Relaxed structures from a DFT study of a Ga vacancy near the interface of pseudomorphic Al0.5Ga0.5N on GaN(0001)

They can include metastable forms and reference structures, such as a clean host or a free molecule. Learned potentials proposed many of the starting structures, and made any amorphous part.

A periodic cell (Al40Ga119N160, charge -1, net moment 2 μB), relaxed in r2SCAN:
319
Lattice="12.7344 0 0 0 11.0283 0 0 0 25.6158" pbc="T T T"
N 0.001 1.839 0.724
N 3.181 1.837 0.678
N 6.368 1.839 0.726
N 9.548 1.837 0.68
N 1.589 4.595 0.677
N 4.776 4.596 0.724
N 7.956 4.594 0.68
N 11.143 4.596 0.725
N 3.184 7.353 0.723
N 6.364 7.351 0.679
N 9.552 7.353 0.725
N 12.732 7.351 0.677
N 1.593 10.11 0.723
N 4.772 10.108 0.678
N 7.96 10.111 0.726
N 11.14 10.108 0.679
Ga 1.596 0.922 1.348
Ga 4.768 0.916 1.337
Ga 11.136 0.916 1.337
Ga 0.004 3.679 1.349
Ga 3.177 3.673 1.336
Ga 6.371 3.68 1.35
Ga 9.544 3.673 1.338
Ga 1.585 6.43 1.336
Ga 4.779 6.436 1.349
Ga 7.952 6.431 1.337
Ga 11.147 6.436 1.349
Ga 3.188 9.193 1.348
Ga 6.36 9.187 1.337
Ga 9.555 9.193 1.349
Ga 12.728 9.187 1.336
Ga 7.963 0.922 1.35
N 1.592 0.919 3.301
N 4.772 0.917 3.294
N 7.959 0.92 3.303
N 11.139 0.918 3.295
N 0 3.676 3.301
N 3.18 3.674 3.294
N 6.367 3.677 3.303
N 9.547 3.675 3.295
N 1.588 6.431 3.293
N 4.775 6.434 3.301
N 7.955 6.432 3.295
N 11.143 6.434 3.302
N 3.184 9.191 3.3
N 6.364 9.188 3.295
N 9.551 9.191 3.302
N 12.731 9.188 3.293
Ga 3.183 1.838 3.938
Ga 6.364 1.837 3.936
Ga 9.55 1.838 3.94
Ga 12.732 1.837 3.935
Ga 1.591 4.595 3.938
Ga 4.772 4.594 3.936
Ga 7.958 4.595 3.939
Ga 11.14 4.594 3.935
Ga 0 7.352 3.938
Ga 3.181 7.351 3.934
Ga 6.366 7.352 3.939
Ga 9.549 7.351 3.935
Ga 1.59 10.108 3.935
Ga 4.774 10.109 3.938
Ga 7.957 10.108 3.935
Ga 11.142 10.109 3.939
N 3.182 1.836 5.89
N 6.364 1.836 5.89
N 9.549 1.838 5.893
N 12.733 1.836 5.889
N 1.59 4.593 5.89
N 4.773 4.594 5.89
N 7.957 4.594 5.892
N 11.14 4.593 5.889
N 3.181 7.35 5.887
N 6.364 7.351 5.892
N 9.548 7.351 5.889
N 12.733 7.351 5.889
N 1.59 10.107 5.888
N 4.773 10.108 5.891
N 7.957 10.108 5.889
N 11.141 10.108 5.891
Ga 1.589 0.916 6.533
Ga 4.772 0.917 6.533
Ga 7.956 0.918 6.532
Ga 11.142 0.918 6.532
Ga 3.181 3.673 6.531
Ga 6.364 3.675 6.532
Ga 9.55 3.676 6.533
Ga 12.732 3.674 6.532
Ga 1.59 6.432 6.532
Ga 4.77 6.432 6.533
Ga 7.957 6.432 6.531
Ga 11.141 6.431 6.532
Ga -0.001 9.188 6.532
Ga 3.18 9.187 6.533
Ga 6.365 9.19 6.531
Ga 9.549 9.189 6.531
N 1.589 0.914 8.485
N 4.772 0.916 8.482
N 7.956 0.918 8.486
N 11.14 0.917 8.483
N 3.18 3.671 8.479
N 6.364 3.674 8.485
N 9.548 3.676 8.485
N 12.73 3.673 8.483
N 1.589 6.43 8.478
N 4.769 6.432 8.486
N 7.956 6.432 8.482
N 11.139 6.43 8.483
N 3.18 9.185 8.483
N 6.365 9.19 8.479
N 9.548 9.188 8.484
N 12.733 9.188 8.479
Ga -0.001 1.835 9.129
Ga 3.181 1.834 9.128
Ga 6.361 1.835 9.127
Ga 9.551 1.838 9.124
Ga 1.59 4.595 9.13
Ga 4.768 4.592 9.124
Ga 7.956 4.595 9.125
Ga 11.142 4.594 9.13
Ga 0.002 7.35 9.13
Ga 3.172 7.349 9.14
Ga 9.549 7.349 9.127
Ga 6.363 7.353 9.121
Ga 1.59 10.102 9.134
Ga 4.771 10.105 9.129
Ga 7.955 10.107 9.126
Ga 11.145 10.106 9.124
N 3.183 1.829 11.078
N 6.361 1.837 11.081
N 9.551 1.841 11.075
N 12.73 1.83 11.08
N 1.593 4.587 11.065
N 4.765 4.589 11.074
N 7.956 4.598 11.077
N 11.139 4.593 11.083
N 3.169 7.345 11.087
N 9.544 7.35 11.079
N -0.001 7.353 11.065
N 6.364 7.356 11.068
N 1.588 10.097 11.079
N 4.777 10.104 11.071
N 7.956 10.109 11.08
N 11.142 10.109 11.073
Ga 1.591 0.903 11.721
Ga 4.769 0.906 11.729
Ga 7.957 0.922 11.709
Ga 11.14 0.915 11.722
Ga 0.007 3.675 11.72
Ga 3.17 3.67 11.721
Ga 6.358 3.68 11.712
Ga 9.547 3.679 11.724
Ga 4.751 6.441 11.703
Ga 7.949 6.437 11.722
Ga 11.151 6.438 11.719
Ga 0 9.179 11.725
Ga 6.359 9.191 11.721
Ga 9.552 9.19 11.71
Ga 1.587 6.426 11.802
Ga 3.183 9.168 11.77
N 4.996 6.346 13.603
N 3.238 9.366 13.646
N 1.607 0.934 13.669
N 4.765 0.925 13.693
N 7.993 0.945 13.662
N 11.097 0.889 13.687
N 3.139 3.64 13.686
N 0.005 3.65 13.668
N 6.398 3.698 13.664
N 9.511 3.661 13.689
N 1.401 6.309 13.66
N 7.929 6.425 13.688
N 11.136 6.457 13.667
N 6.351 9.189 13.688
N 9.578 9.213 13.663
N 12.692 9.168 13.687
Al 3.176 1.824 14.262
Ga 6.373 1.848 14.279
Al 9.552 1.842 14.265
Ga 12.725 1.82 14.279
Al 1.569 4.604 14.253
Ga 4.742 4.572 14.287
Al 7.953 4.606 14.265
Ga 11.149 4.602 14.268
Al 0.017 7.33 14.253
Al 6.389 7.39 14.284
Ga 9.549 7.36 14.28
Ga 1.607 10.072 14.274
Al 4.78 10.118 14.272
Ga 7.967 10.122 14.279
Al 11.145 10.102 14.265
N 3.149 1.816 16.166
N 9.517 1.822 16.165
N 0.021 1.85 16.245
N 6.404 1.861 16.244
N 1.551 4.557 16.165
N 4.804 4.603 16.241
N 7.924 4.582 16.165
N 11.168 4.614 16.238
N 6.345 7.344 16.172
N 12.686 7.338 16.164
N 9.576 7.375 16.245
N 1.611 10.133 16.243
N 4.759 10.108 16.173
N 7.992 10.133 16.243
N 11.106 10.09 16.166
N 3.221 7.374 16.428
Ga 1.571 6.421 16.742
Al 1.59 0.921 16.796
Ga 4.77 0.925 16.804
Al 7.965 0.926 16.802
Ga 11.132 0.912 16.805
Ga 3.166 3.67 16.801
Al 6.374 3.679 16.8
Ga 9.543 3.675 16.8
Al 12.733 3.675 16.795
Al 4.804 6.423 16.786
Ga 7.957 6.432 16.808
Al 11.145 6.438 16.796
Al 3.189 9.223 16.77
Ga 6.36 9.196 16.811
Al 9.556 9.196 16.803
Ga 12.728 9.183 16.798
N 1.625 0.943 18.697
N 7.994 0.942 18.7
N 0.03 3.696 18.696
N 6.403 3.698 18.698
N 1.554 6.413 18.749
N 4.821 6.449 18.695
N 11.173 6.454 18.696
N 3.22 9.225 18.69
N 9.585 9.213 18.701
N 4.745 0.907 18.77
N 11.107 0.901 18.77
N 3.151 3.658 18.767
N 9.516 3.659 18.767
N 7.928 6.416 18.771
N 6.338 9.175 18.773
N 12.7 9.174 18.767
Ga 0.006 1.844 19.329
Al 3.177 1.838 19.33
Ga 6.375 1.845 19.333
Al 9.546 1.838 19.333
Al 1.585 4.597 19.32
Ga 4.781 4.598 19.33
Al 7.955 4.594 19.333
Ga 11.149 4.601 19.329
Al 12.732 7.349 19.319
Ga 3.187 7.359 19.301
Al 6.365 7.353 19.332
Ga 9.56 7.358 19.333
Ga 1.598 10.115 19.324
Al 4.771 10.112 19.328
Ga 7.968 10.117 19.335
Al 11.139 10.107 19.332
N 3.147 1.819 21.226
N 9.514 1.819 21.228
N 1.555 4.576 21.22
N 7.923 4.576 21.228
N 6.332 7.333 21.227
N 12.698 7.332 21.22
N 4.74 10.091 21.225
N 11.106 10.09 21.228
N 0.03 1.857 21.296
N 6.399 1.858 21.299
N 4.806 4.614 21.296
N 11.172 4.614 21.296
N 3.215 7.372 21.281
N 9.582 7.372 21.298
N 1.622 10.129 21.293
N 7.99 10.13 21.3
Al 1.595 0.922 21.861
Ga 4.765 0.916 21.861
Al 7.963 0.924 21.865
Ga 11.134 0.915 21.861
Al 0.004 3.681 21.86
Ga 3.172 3.673 21.858
Al 6.37 3.681 21.864
Ga 9.542 3.673 21.862
Ga 1.585 6.431 21.852
Al 4.776 6.438 21.857
Ga 7.95 6.43 21.862
Al 11.148 6.437 21.861
Al 3.187 9.192 21.855
Ga 6.357 9.187 21.861
Al 9.555 9.194 21.865
Ga 12.726 9.185 21.857
N 1.627 0.941 23.758
N 4.74 0.9 23.822
N 7.994 0.941 23.761
N 11.107 0.9 23.823
N 0.035 3.698 23.757
N 3.148 3.657 23.82
N 6.402 3.698 23.76
N 9.515 3.657 23.824
N 1.557 6.414 23.817
N 7.924 6.414 23.823
N 4.81 6.455 23.756
N 11.178 6.455 23.758
N 3.219 9.211 23.755
N 6.332 9.171 23.823
N 9.586 9.212 23.761
N 12.699 9.171 23.82
Ga 0.004 1.842 24.387
Al 3.18 1.838 24.395
Ga 6.371 1.842 24.389
Al 9.547 1.837 24.398
Al 1.588 4.595 24.394
Ga 4.779 4.6 24.387
Al 7.955 4.594 24.398
Ga 11.147 4.599 24.388
Ga 3.187 7.356 24.385
Al 6.363 7.351 24.395
Ga 9.556 7.356 24.389
Al 12.732 7.351 24.394
Ga 1.596 10.112 24.386
Al 4.771 10.108 24.395
Ga 7.963 10.113 24.389
Al 11.14 10.108 24.396

A periodic cell (Al40Ga119N160, net moment 3 μB), relaxed in r2SCAN:
319
Lattice="12.7344 0 0 0 11.0283 0 0 0 25.6158" pbc="T T T"
N 0 1.839 0.728
N 3.18 1.837 0.682
N 6.367 1.839 0.729
N 9.548 1.837 0.684
N 1.589 4.594 0.682
N 4.776 4.596 0.728
N 7.956 4.594 0.683
N 11.143 4.596 0.729
N 3.184 7.353 0.727
N 6.364 7.351 0.682
N 9.551 7.353 0.729
N 12.732 7.351 0.682
N 1.592 10.11 0.728
N 4.772 10.108 0.682
N 7.959 10.11 0.729
N 11.14 10.108 0.683
Ga 4.769 0.915 1.338
Ga 11.136 0.916 1.339
Ga 3.177 3.673 1.338
Ga 9.544 3.673 1.339
Ga 1.585 6.43 1.338
Ga 7.952 6.43 1.339
Ga 6.36 9.187 1.339
Ga 12.728 9.187 1.338
Ga 1.596 0.922 1.35
Ga 7.963 0.922 1.351
Ga 0.004 3.679 1.351
Ga 6.371 3.679 1.351
Ga 4.779 6.436 1.35
Ga 11.147 6.436 1.351
Ga 3.188 9.193 1.35
Ga 9.555 9.193 1.351
N 1.591 0.919 3.304
N 4.772 0.917 3.297
N 7.959 0.92 3.305
N 11.139 0.918 3.298
N 0 3.677 3.305
N 3.18 3.674 3.297
N 6.367 3.677 3.305
N 9.547 3.675 3.298
N 1.588 6.431 3.297
N 4.775 6.434 3.305
N 7.955 6.431 3.297
N 11.142 6.434 3.305
N 3.183 9.191 3.304
N 6.363 9.188 3.297
N 9.55 9.191 3.305
N 12.73 9.188 3.297
Ga 3.183 1.838 3.936
Ga 6.364 1.837 3.933
Ga 9.55 1.838 3.937
Ga 12.732 1.837 3.933
Ga 1.591 4.595 3.936
Ga 4.773 4.594 3.933
Ga 7.958 4.595 3.937
Ga 11.14 4.594 3.933
Ga -0.001 7.352 3.936
Ga 3.181 7.351 3.933
Ga 6.366 7.352 3.937
Ga 9.548 7.351 3.933
Ga 1.589 10.108 3.933
Ga 4.774 10.109 3.936
Ga 7.956 10.108 3.933
Ga 11.141 10.109 3.936
N 3.182 1.836 5.892
N 6.364 1.837 5.891
N 9.548 1.838 5.894
N 12.731 1.837 5.891
N 1.589 4.594 5.893
N 4.773 4.594 5.891
N 7.957 4.594 5.893
N 11.139 4.594 5.891
N 3.181 7.351 5.89
N 6.365 7.351 5.893
N 9.547 7.351 5.891
N 12.732 7.351 5.892
N 1.589 10.108 5.89
N 4.773 10.108 5.893
N 7.956 10.109 5.891
N 11.14 10.109 5.892
Ga 1.589 0.918 6.525
Ga 4.773 0.918 6.526
Ga 7.956 0.918 6.527
Ga 11.14 0.918 6.526
Ga 3.181 3.674 6.524
Ga 6.364 3.675 6.526
Ga 9.548 3.676 6.527
Ga 12.731 3.674 6.525
Ga 1.589 6.432 6.524
Ga 4.772 6.432 6.525
Ga 7.957 6.432 6.526
Ga 11.139 6.432 6.525
Ga 3.18 9.189 6.525
Ga 6.365 9.19 6.525
Ga 9.547 9.189 6.526
Ga 12.731 9.19 6.524
N 1.588 0.917 8.483
N 4.773 0.918 8.482
N 7.956 0.918 8.485
N 11.139 0.918 8.482
N 3.181 3.672 8.479
N 6.364 3.675 8.484
N 9.547 3.676 8.484
N 12.729 3.674 8.483
N 1.588 6.431 8.481
N 4.771 6.431 8.484
N 7.956 6.432 8.482
N 11.138 6.431 8.483
N 3.18 9.188 8.484
N 6.365 9.19 8.479
N 9.547 9.189 8.484
N 12.73 9.19 8.478
Ga 3.182 1.835 9.117
Ga 6.363 1.836 9.12
Ga 9.549 1.839 9.117
Ga 12.73 1.836 9.119
Ga 1.59 4.592 9.112
Ga 4.77 4.591 9.116
Ga 7.956 4.595 9.118
Ga 11.139 4.594 9.12
Ga 3.178 7.349 9.114
Ga 6.365 7.353 9.114
Ga 9.546 7.351 9.119
Ga 12.73 7.352 9.111
Ga 1.586 10.107 9.115
Ga 4.774 10.108 9.114
Ga 7.955 10.108 9.118
Ga 11.14 10.109 9.115
N 3.183 1.832 11.074
N 6.361 1.836 11.078
N 9.55 1.841 11.072
N 12.73 1.833 11.077
N 1.593 4.59 11.063
N 4.766 4.59 11.072
N 7.956 4.597 11.075
N 11.139 4.594 11.079
N 3.175 7.347 11.081
N 6.364 7.355 11.067
N 9.544 7.351 11.077
N 12.731 7.355 11.063
N 1.583 10.102 11.071
N 4.776 10.105 11.067
N 7.954 10.108 11.078
N 11.14 10.111 11.071
Ga 1.589 0.912 11.706
Ga 4.772 0.911 11.717
Ga 7.958 0.921 11.704
Ga 11.137 0.918 11.714
Ga 0.001 3.675 11.705
Ga 3.177 3.67 11.713
Ga 6.361 3.678 11.706
Ga 9.545 3.677 11.717
Ga 1.59 6.431 11.712
Ga 4.763 6.436 11.704
Ga 7.95 6.435 11.717
Ga 11.142 6.435 11.704
Ga 3.18 9.178 11.702
Ga 6.362 9.188 11.715
Ga 9.549 9.191 11.704
Ga 12.728 9.187 11.712
N 1.369 6.303 13.62
N 4.972 6.354 13.609
N 3.214 9.403 13.607
N 1.613 0.937 13.661
N 4.756 0.907 13.685
N 7.994 0.94 13.659
N 11.104 0.9 13.682
N 3.15 3.641 13.682
N 0.021 3.679 13.659
N 6.401 3.688 13.66
N 9.517 3.661 13.684
N 7.936 6.421 13.684
N 11.159 6.453 13.659
N 6.348 9.179 13.685
N 9.581 9.211 13.659
N 12.689 9.177 13.681
Al 3.184 1.823 14.266
Ga 6.376 1.841 14.28
Al 9.55 1.843 14.265
Ga 12.725 1.83 14.28
Al 1.595 4.558 14.278
Ga 4.76 4.574 14.291
Al 7.956 4.6 14.265
Ga 11.143 4.598 14.276
Al 6.388 7.376 14.284
Ga 9.549 7.359 14.281
Al 12.707 7.372 14.279
Ga 1.566 10.103 14.292
Al 4.809 10.117 14.284
Ga 7.968 10.117 14.28
Al 11.134 10.114 14.266
N 3.15 1.815 16.163
N 9.517 1.821 16.162
N 0.025 1.855 16.239
N 6.401 1.855 16.239
N 1.558 4.564 16.165
N 4.807 4.6 16.24
N 7.926 4.578 16.162
N 11.171 4.614 16.236
N 6.346 7.339 16.169
N 12.691 7.339 16.166
N 9.581 7.372 16.239
N 1.611 10.133 16.241
N 4.753 10.098 16.169
N 7.991 10.129 16.239
N 11.107 10.092 16.163
N 3.214 7.37 16.396
Al 1.592 0.926 16.805
Ga 4.77 0.921 16.811
Al 7.965 0.922 16.805
Ga 11.132 0.915 16.81
Al -0.001 3.676 16.805
Ga 3.176 3.668 16.813
Al 6.376 3.676 16.804
Ga 9.543 3.673 16.806
Ga 1.575 6.423 16.777
Al 4.798 6.424 16.784
Ga 7.957 6.428 16.811
Al 11.143 6.436 16.805
Al 3.187 9.215 16.785
Ga 6.363 9.188 16.817
Al 9.555 9.194 16.806
Ga 12.723 9.188 16.815
N 1.625 0.942 18.698
N 7.995 0.94 18.698
N 0.032 3.695 18.697
N 6.404 3.696 18.698
N 4.818 6.449 18.692
N 11.175 6.453 18.698
N 3.218 9.22 18.692
N 9.585 9.211 18.699
N 4.744 0.903 18.769
N 11.109 0.9 18.768
N 3.151 3.656 18.769
N 9.518 3.658 18.766
N 1.553 6.411 18.758
N 7.929 6.415 18.769
N 6.337 9.173 18.772
N 12.7 9.173 18.77
Ga 0.006 1.843 19.339
Al 3.178 1.835 19.338
Ga 6.376 1.843 19.339
Al 9.546 1.836 19.338
Al 1.585 4.593 19.332
Ga 4.783 4.598 19.336
Al 7.955 4.593 19.337
Ga 11.149 4.6 19.338
Al 6.364 7.35 19.336
Al 12.729 7.349 19.333
Ga 3.19 7.356 19.315
Ga 9.559 7.357 19.34
Ga 1.598 10.115 19.337
Al 4.772 10.109 19.336
Ga 7.968 10.115 19.341
Al 11.137 10.107 19.339
N 3.147 1.817 21.229
N 9.515 1.818 21.229
N 1.555 4.575 21.225
N 7.923 4.574 21.229
N 6.332 7.332 21.227
N 12.698 7.331 21.226
N 4.739 10.089 21.227
N 11.106 10.089 21.23
N 0.03 1.856 21.299
N 6.398 1.856 21.299
N 4.806 4.613 21.297
N 11.173 4.613 21.298
N 3.215 7.371 21.286
N 9.582 7.371 21.3
N 1.622 10.128 21.297
N 7.99 10.128 21.3
Al 1.595 0.922 21.869
Ga 4.766 0.914 21.868
Al 7.963 0.922 21.87
Ga 11.133 0.914 21.869
Al 0.004 3.679 21.868
Ga 3.173 3.672 21.866
Al 6.371 3.679 21.869
Ga 9.541 3.671 21.868
Ga 1.584 6.429 21.862
Al 4.777 6.437 21.864
Ga 7.949 6.428 21.868
Al 11.147 6.436 21.868
Al 3.187 9.191 21.864
Ga 6.357 9.185 21.867
Al 9.555 9.193 21.87
Ga 12.725 9.184 21.866
N 1.627 0.94 23.763
N 4.74 0.899 23.826
N 7.994 0.94 23.764
N 11.107 0.899 23.826
N 0.035 3.697 23.762
N 3.148 3.656 23.824
N 6.402 3.697 23.763
N 9.515 3.656 23.826
N 1.557 6.413 23.822
N 7.923 6.413 23.826
N 4.81 6.454 23.759
N 11.178 6.454 23.762
N 3.219 9.21 23.759
N 6.332 9.17 23.825
N 9.586 9.211 23.764
N 12.699 9.17 23.825
Ga 0.004 1.841 24.393
Al 3.18 1.837 24.4
Ga 6.371 1.841 24.393
Al 9.547 1.837 24.402
Al 1.588 4.594 24.399
Ga 4.779 4.599 24.392
Al 7.955 4.594 24.401
Ga 11.147 4.598 24.393
Ga 3.188 7.355 24.391
Al 6.363 7.35 24.4
Ga 9.555 7.355 24.393
Al 12.731 7.35 24.4
Ga 1.596 10.112 24.392
Al 4.771 10.107 24.4
Ga 7.963 10.112 24.393
Al 11.139 10.107 24.401

A periodic cell (Al40Ga119N160, charge +1, net moment 4 μB), relaxed in r2SCAN:
319
Lattice="12.7344 0 0 0 11.0283 0 0 0 25.6158" pbc="T T T"
N 0.001 1.839 0.73
N 3.181 1.837 0.685
N 6.368 1.839 0.73
N 9.548 1.837 0.685
N 1.589 4.594 0.684
N 4.776 4.596 0.73
N 7.956 4.594 0.685
N 11.143 4.596 0.73
N 3.184 7.353 0.73
N 6.364 7.351 0.684
N 9.552 7.353 0.73
N 12.732 7.351 0.684
N 1.593 10.11 0.73
N 4.773 10.108 0.684
N 7.96 10.11 0.73
N 11.14 10.108 0.685
Ga 1.597 0.922 1.35
Ga 4.77 0.915 1.338
Ga 11.137 0.916 1.338
Ga 3.178 3.673 1.338
Ga 9.545 3.672 1.338
Ga 1.586 6.43 1.338
Ga 7.953 6.43 1.338
Ga 6.361 9.187 1.338
Ga 12.729 9.187 1.338
Ga 7.964 0.922 1.351
Ga 0.005 3.679 1.35
Ga 6.372 3.679 1.351
Ga 4.78 6.436 1.351
Ga 11.148 6.436 1.35
Ga 3.189 9.193 1.35
Ga 9.556 9.193 1.35
N 1.591 0.919 3.305
N 4.772 0.917 3.298
N 7.959 0.92 3.305
N 11.138 0.918 3.297
N 0 3.677 3.305
N 3.18 3.675 3.298
N 6.367 3.677 3.305
N 9.547 3.674 3.298
N 1.588 6.431 3.298
N 4.775 6.434 3.305
N 7.955 6.431 3.298
N 11.142 6.434 3.305
N 3.183 9.191 3.305
N 6.363 9.188 3.298
N 9.55 9.191 3.305
N 12.73 9.189 3.298
Ga 3.181 1.838 3.935
Ga 6.363 1.837 3.933
Ga 9.549 1.838 3.937
Ga 12.73 1.837 3.932
Ga 1.589 4.595 3.936
Ga 4.772 4.594 3.933
Ga 7.957 4.595 3.936
Ga 11.138 4.594 3.933
Ga 3.179 7.351 3.933
Ga 6.365 7.352 3.936
Ga 9.547 7.351 3.932
Ga 12.732 7.352 3.936
Ga 1.588 10.108 3.932
Ga 4.773 10.109 3.936
Ga 7.955 10.108 3.932
Ga 11.14 10.11 3.936
N 3.182 1.837 5.891
N 6.365 1.837 5.89
N 9.549 1.838 5.892
N 12.731 1.837 5.889
N 1.589 4.594 5.892
N 4.773 4.594 5.891
N 7.957 4.594 5.892
N 11.139 4.594 5.889
N 3.181 7.351 5.891
N 6.365 7.351 5.893
N 9.548 7.352 5.889
N 12.732 7.351 5.892
N 1.589 10.108 5.89
N 4.773 10.109 5.893
N 7.957 10.109 5.889
N 11.14 10.109 5.891
Ga 1.589 0.918 6.524
Ga 4.774 0.919 6.524
Ga 7.957 0.918 6.525
Ga 11.141 0.918 6.525
Ga 3.182 3.674 6.523
Ga 6.366 3.675 6.524
Ga 9.549 3.675 6.526
Ga 12.731 3.674 6.524
Ga 1.59 6.432 6.524
Ga 4.773 6.432 6.524
Ga 7.958 6.432 6.524
Ga 11.139 6.431 6.524
Ga 3.181 9.189 6.524
Ga 6.367 9.19 6.523
Ga 9.549 9.189 6.525
Ga 12.732 9.19 6.522
N 1.588 0.918 8.481
N 4.773 0.919 8.48
N 7.956 0.918 8.483
N 11.139 0.918 8.48
N 3.181 3.671 8.477
N 6.365 3.675 8.482
N 9.547 3.676 8.482
N 12.729 3.674 8.481
N 1.588 6.431 8.482
N 4.771 6.431 8.485
N 7.957 6.432 8.479
N 11.137 6.431 8.481
N 3.18 9.188 8.485
N 6.366 9.19 8.477
N 9.547 9.189 8.482
N 12.729 9.19 8.476
Ga 3.181 1.835 9.114
Ga 6.364 1.836 9.116
Ga 9.548 1.839 9.115
Ga 12.729 1.836 9.116
Ga 1.589 4.589 9.107
Ga 4.771 4.589 9.11
Ga 7.957 4.595 9.115
Ga 11.137 4.594 9.117
Ga 3.178 7.35 9.108
Ga 6.368 7.354 9.108
Ga 9.546 7.351 9.115
Ga 12.728 7.353 9.106
Ga 1.583 10.109 9.109
Ga 4.777 10.11 9.108
Ga 7.956 10.109 9.116
Ga 11.139 10.11 9.113
N 3.183 1.832 11.072
N 6.362 1.836 11.075
N 9.55 1.841 11.07
N 12.728 1.834 11.075
N 1.592 4.588 11.06
N 4.766 4.587 11.068
N 7.956 4.598 11.072
N 11.138 4.594 11.077
N 3.175 7.348 11.086
N 6.367 7.356 11.062
N 9.544 7.352 11.074
N 12.729 7.356 11.059
N 1.581 10.105 11.067
N 4.779 10.108 11.062
N 7.954 10.109 11.076
N 11.14 10.111 11.069
Ga 1.588 0.915 11.701
Ga 4.773 0.914 11.711
Ga 7.959 0.921 11.702
Ga 11.136 0.918 11.712
Ga 3.177 3.669 11.709
Ga 6.364 3.676 11.7
Ga 9.545 3.676 11.715
Ga 12.732 3.674 11.7
Ga 1.583 6.428 11.691
Ga 4.771 6.432 11.679
Ga 7.953 6.434 11.711
Ga 11.14 6.435 11.699
Ga 3.181 9.187 11.679
Ga 6.364 9.189 11.71
Ga 9.549 9.191 11.701
Ga 12.726 9.188 11.708
N 1.343 6.288 13.607
N 5.004 6.335 13.591
N 3.214 9.439 13.591
N 1.613 0.94 13.657
N 4.755 0.91 13.682
N 7.993 0.94 13.657
N 11.103 0.9 13.68
N 3.15 3.643 13.681
N 0.018 3.679 13.655
N 6.402 3.688 13.656
N 9.516 3.66 13.682
N 7.938 6.419 13.68
N 11.157 6.45 13.655
N 6.346 9.179 13.683
N 9.581 9.21 13.657
N 12.69 9.177 13.68
Al 3.184 1.823 14.266
Ga 6.38 1.84 14.281
Al 9.549 1.843 14.265
Ga 12.72 1.83 14.281
Al 1.589 4.54 14.282
Ga 4.763 4.557 14.295
Al 7.959 4.599 14.265
Ga 11.138 4.596 14.277
Al 6.408 7.382 14.287
Ga 9.549 7.361 14.281
Al 12.689 7.377 14.282
Ga 1.552 10.115 14.296
Al 4.823 10.131 14.287
Ga 7.971 10.119 14.28
Al 11.132 10.116 14.267
N 3.15 1.816 16.162
N 9.517 1.82 16.161
N 0.024 1.855 16.237
N 6.4 1.855 16.238
N 1.558 4.564 16.165
N 4.806 4.6 16.24
N 7.925 4.578 16.161
N 11.171 4.614 16.235
N 6.343 7.339 16.168
N 12.692 7.339 16.165
N 9.58 7.372 16.238
N 1.611 10.133 16.24
N 4.752 10.096 16.168
N 7.99 10.128 16.238
N 11.107 10.091 16.162
N 3.213 7.369 16.436
Al 1.591 0.929 16.808
Ga 4.771 0.924 16.815
Al 7.966 0.922 16.808
Ga 11.13 0.914 16.812
Ga 3.175 3.665 16.82
Al 6.379 3.674 16.808
Ga 9.542 3.671 16.809
Al 12.73 3.675 16.808
Ga 1.558 6.414 16.794
Al 4.814 6.415 16.803
Ga 7.96 6.426 16.815
Al 11.14 6.434 16.809
Al 3.187 9.234 16.804
Ga 6.365 9.189 16.823
Al 9.555 9.195 16.808
Ga 12.719 9.19 16.82
N 1.625 0.941 18.699
N 7.994 0.94 18.699
N 0.032 3.695 18.698
N 6.403 3.696 18.698
N 4.817 6.449 18.7
N 11.175 6.453 18.698
N 3.217 9.219 18.7
N 9.585 9.211 18.699
N 4.744 0.902 18.77
N 11.109 0.9 18.769
N 3.151 3.656 18.771
N 9.518 3.658 18.767
N 1.554 6.411 18.764
N 7.928 6.415 18.769
N 6.337 9.173 18.773
N 12.7 9.173 18.772
Ga 0.004 1.842 19.343
Al 3.178 1.834 19.343
Ga 6.377 1.843 19.343
Al 9.546 1.837 19.34
Al 1.585 4.589 19.339
Ga 4.784 4.594 19.344
Al 7.955 4.592 19.341
Ga 11.148 4.599 19.342
Ga 3.19 7.356 19.33
Al 6.367 7.351 19.343
Ga 9.559 7.358 19.343
Al 12.726 7.35 19.34
Ga 1.594 10.117 19.344
Al 4.775 10.11 19.343
Ga 7.969 10.116 19.344
Al 11.135 10.108 19.343
N 3.147 1.817 21.232
N 9.514 1.818 21.23
N 1.555 4.574 21.229
N 7.923 4.574 21.231
N 6.332 7.332 21.231
N 12.698 7.331 21.229
N 4.739 10.089 21.231
N 11.106 10.089 21.232
N 0.03 1.856 21.301
N 6.398 1.856 21.301
N 4.806 4.613 21.301
N 11.173 4.613 21.3
N 3.214 7.37 21.293
N 9.582 7.371 21.301
N 1.622 10.127 21.301
N 7.99 10.128 21.302
Al 1.595 0.922 21.872
Ga 4.766 0.914 21.871
Al 7.963 0.922 21.872
Ga 11.132 0.914 21.87
Al 0.003 3.679 21.871
Ga 3.173 3.671 21.87
Al 6.372 3.679 21.872
Ga 9.541 3.671 21.87
Ga 1.583 6.428 21.867
Al 4.778 6.436 21.869
Ga 7.95 6.427 21.871
Al 11.146 6.435 21.871
Al 3.187 9.192 21.869
Ga 6.358 9.185 21.871
Al 9.555 9.193 21.872
Ga 12.724 9.185 21.87
N 1.627 0.94 23.765
N 4.74 0.899 23.828
N 7.994 0.94 23.766
N 11.107 0.899 23.828
N 0.035 3.697 23.765
N 3.148 3.656 23.828
N 6.402 3.697 23.765
N 9.515 3.656 23.828
N 1.557 6.413 23.826
N 7.924 6.413 23.828
N 4.81 6.454 23.763
N 11.178 6.454 23.765
N 3.218 9.21 23.763
N 6.332 9.17 23.828
N 9.586 9.211 23.766
N 12.699 9.17 23.828
Ga 0.004 1.841 24.393
Al 3.18 1.836 24.401
Ga 6.371 1.841 24.393
Al 9.547 1.836 24.401
Al 1.588 4.594 24.401
Ga 4.779 4.598 24.392
Al 7.955 4.593 24.402
Ga 11.146 4.598 24.393
Ga 3.187 7.355 24.393
Al 6.363 7.35 24.401
Ga 9.555 7.355 24.393
Al 12.731 7.35 24.401
Ga 1.596 10.111 24.392
Al 4.771 10.107 24.401
Ga 7.963 10.112 24.393
Al 11.139 10.108 24.401
